Calculated properties

- MnNa6S4 (P6_3mc, #186): r2SCAN ⟨q_Bader⟩(Na) 0.84 e, ⟨q_Bader⟩(Mn) 1.10 e, ⟨q_Bader⟩(S) -1.54 e
- Ga3In3Mg (R-3, #148): r2SCAN ⟨q_Bader⟩(Mg) 1.48 e, ⟨q_Bader⟩(In) -0.18 e, ⟨q_Bader⟩(Ga) -0.32 e
- PuRbCsO3 (C2/c, #15): r2SCAN+U ⟨q_Bader⟩(Cs) 0.81 e, ⟨q_Bader⟩(Rb) 0.85 e, ⟨q_Bader⟩(Pu) 2.27 e, ⟨q_Bader⟩(O) -1.31 e
- C13H16N2O4 (P2_1, #4): r2SCAN+rVV10 ⟨q_Bader⟩(C) 0.41 e, ⟨q_Bader⟩(H) 0.13 e, ⟨q_Bader⟩(O) -1.22 e, ⟨q_Bader⟩(N) -1.27 e
- IrPd3Ge2 (Ibam): r2SCAN ⟨q_Bader⟩(Ir) -0.59 e, ⟨q_Bader⟩(Pd) -0.15 e, ⟨q_Bader⟩(Ge) 0.53 e
- IrMo2V5 (I4/mmm, #139): r2SCAN ⟨q_Bader⟩(V) 0.66 e, ⟨q_Bader⟩(Mo) -0.59 e, ⟨q_Bader⟩(Ir) -2.14 e
- Al4Ga2PdCa (P4/mmm, #123): r2SCAN ⟨q_Bader⟩(Ca) 1.39 e, ⟨q_Bader⟩(Pd) -3.61 e, ⟨q_Bader⟩(Ga) -1.87 e, ⟨q_Bader⟩(Al) 1.49 e
- SnMgP2O7 (P2_1/c, #14): r2SCAN ⟨q_Bader⟩(Mg) 1.79 e, ⟨q_Bader⟩(Sn) 1.52 e, ⟨q_Bader⟩(P) 3.89 e, ⟨q_Bader⟩(O) -1.58 e
- Cu4Ti3 (I4/mmm, #139): r2SCAN ⟨q_Bader⟩(Ti) 1.01 e, ⟨q_Bader⟩(Cu) -0.70 e
- Ti4MnCo (P4/mmm): r2SCAN ⟨q_Bader⟩(Ti) 0.62 e, ⟨q_Bader⟩(Mn) -0.86 e, ⟨q_Bader⟩(Co) -1.49 e
- MnOF (Imma, #74): r2SCAN+U ⟨q_Bader⟩(Mn) 1.91 e, ⟨q_Bader⟩(O) -1.14 e, ⟨q_Bader⟩(F) -0.77 e
- Ru3Ir (P63/mmc): r2SCAN ⟨q_Bader⟩(Ru) 0.14 e, ⟨q_Bader⟩(Ir) -0.41 e
- PuThS4 (P4/mmm, #123): r2SCAN ⟨q_Bader⟩(Th) 2.40 e, ⟨q_Bader⟩(Pu) 2.01 e, ⟨q_Bader⟩(S) -1.10 e
- ZnCdTeSe (R3m, #160): r2SCAN+rVV10 ⟨q_Bader⟩(Cd) 0.76 e, ⟨q_Bader⟩(Zn) 0.66 e, ⟨q_Bader⟩(Te) -0.60 e, ⟨q_Bader⟩(Se) -0.81 e
- MnCr5V6 (Immm, #71): r2SCAN ⟨q_Bader⟩(V) 0.49 e, ⟨q_Bader⟩(Cr) -0.42 e, ⟨q_Bader⟩(Mn) -0.84 e
- Mg3Li12Si4 (I-43d, #220): r2SCAN ⟨q_Bader⟩(Li) 0.83 e, ⟨q_Bader⟩(Mg) 1.37 e, ⟨q_Bader⟩(Si) -3.53 e
- PuY4Se5 (Immm, #71): r2SCAN ⟨q_Bader⟩(Y) 1.71 e, ⟨q_Bader⟩(Pu) 1.31 e, ⟨q_Bader⟩(Se) -1.63 e
- Ti2Sb (Pnma): r2SCAN ⟨q_Bader⟩(Ti) 0.91 e, ⟨q_Bader⟩(Sb) -1.82 e
- Zn2PdZr (Cmcm, #63): r2SCAN ⟨q_Bader⟩(Zr) 1.56 e, ⟨q_Bader⟩(Pd) -1.20 e, ⟨q_Bader⟩(Zn) -0.18 e
- Ta3S2 (I4/mmm, #139): r2SCAN+rVV10 ⟨q_Bader⟩(Ta) 0.76 e, ⟨q_Bader⟩(S) -1.14 e
- Fe3Rh2Pt3 (Immm): r2SCAN ⟨q_Bader⟩(Fe) 0.83 e, ⟨q_Bader⟩(Rh) -0.18 e, ⟨q_Bader⟩(Pt) -0.71 e
- GaMnFe2 (Immm, #71): r2SCAN ⟨q_Bader⟩(Fe) -0.02 e, ⟨q_Bader⟩(Mn) 0.28 e, ⟨q_Bader⟩(Ga) -0.25 e
- Hf4Ir3Cu (Pmm2): r2SCAN ⟨q_Bader⟩(Hf) 1.69 e, ⟨q_Bader⟩(Ir) -1.91 e, ⟨q_Bader⟩(Cu) -1.03 e
- antifluorite ReK2Br6 (Fm-3m, #225): r2SCAN+rVV10 ⟨q_Bader⟩(K) 0.88 e, ⟨q_Bader⟩(Re) 1.48 e, ⟨q_Bader⟩(Br) -0.54 e